Simulation summary

At the DFT (PBEsol) level, InHClF [Pmmm] shows an energy of mixing from InHF2 and InHCl2 in the P4/mmm structure of 0.967 meV/atom.

At the DFT (PBE) level, In$_{2}$H$_{2}$Cl$_{3}$F [Fmmm] (remark: doubtful: the cell and its end members may not have kept one structure) shows an energy of mixing from InHF2 and InHCl2 in the P4/mmm structure of 27.56 meV/atom.